formula & symmetry & case & theory & work function [eV] & experiment \\
\hline
(001) orthorhombic Rh$_{5}$Sc$_{6}$Ge surface & Immm, no. 71 & 20.5-Å-thick slab & GGA-PBEsol & 3.81 & - \\
(110) tetragonal CuAu$_{5}$ surface & P4/mmm, no. 123 & 8.1-Å-thick slab & OFR2 & 4.96 & - \\
(100) tetragonal AlZn$_{2}$Y$_{2}$ surface & P4/mbm, no. 127 & 10.4-Å-thick slab & r²SCAN+rVV10 & 3.06 & - \\
(100) tetragonal Nb$_{2}$TaGe$_{2}$ surface & P4/mbm, no. 127 & 10.2-Å-thick slab & r2SCAN meta-GGA & 4.30 & - \\
(100) orthorhombic IrY$_{3}$O surface & Cmcm, no. 63 & 7.3-Å-thick slab & GAM & 3.08 & - \\
AgKF$_{5}$ & - & thin film exposing the (100) face, thickness t ≈ 13 Å (ordered-cell indices) & HSE06 hybrid DFT & 9.26 & - \\
(10$\bar{1}$1) AlB2-type zirconium diboride surface & P6/mmm, no. 191 & 12.9-Å-thick slab & optB88-vdW & 4.35 & ZrB2 (P6/mmm): work function 3.7 eV (probably effective work function, type uncertain, thermionic emission) \\
YScAs & P4/nmm & (100) surface, 4.1 Å film & HSE06 hybrid DFT & 3.37 & - \\